According to r²SCAN, VFe9Co2Si4 [Cmmm] has a growth of the moments for 1% more volume of 2.36 %.